{"formula": "EuB₂", "sg": "I4/mmm", "xc": "DFT-PBEsol", "remark": "not the ground state", "density of states N(E) averaged over approximately EF ± 0.2 eV [states/eV per atom]": 1.260, "mean Fermi speed [10⁵ m/s]": 2.346, "degree of spin polarisation around EF [%]": 53.01, "stiffness matrix element C11 [GPa]": 121.9, "stiffness matrix element C12 [GPa]": 61.36, "stiffness matrix element C13 [GPa]": -3.99}
{"formula": "V₄NiZn", "sg": "P4/mmm", "xc": "SevenNet-l3i5 (machine-learned potential)", "atomic volume [Å³/atom]": 13}
{"formula": "Bi2OS2", "sg": "Ibam", "case": "+4.5% shear strain between [100] and [001]", "xc": "r2SCAN+D3(BJ)", "remark": "without LO-TO splitting", "highest optical phonon frequency at Γ [cm⁻¹]": 451}
{"formula": "Mg2ZrIn", "sg": "P4/mmm", "xc": "optB88-vdW", "atomic volume [Å³/atom]": 23}